Calculated properties

Formula, Symmetry, Theory, Lanthanum 5d density of states at the Fermi energy per eV per lanthanum atom, Lanthanum 4f density of states at the Fermi energy per eV per lanthanum atom, Hafnium 5d density of states at the Fermi energy per eV per hafnium atom, Nitrogen 2p density of states at the Fermi energy per eV per nitrogen atom
LaHf₄N₆, Cmcm, r²SCAN, 0.12, 0.045, 0.18, 0.029